underdense amorphous InGaZnO4 of density 5.53 g/cm³, Zn atom (bonded to 5 O; to 4 O without the defect; 2.33 Å from the defect) at interstitial H (charge -1; as a hydroxyl; nearest metals Zn at 2.3 Å, In at 2.6 Å, Zn at 2.9 Å, In at 2.9 Å and Ga at 2.9 Å) by LAK on r²SCAN geometries (remark: such values missed their lab check; a learned potential made the glass; metals trap two of the electrons, and in HSE06 such forms are almost never as stable as charge +1) -> quadrupole coupling C_Q of ⁶⁷Zn -15.4 MHz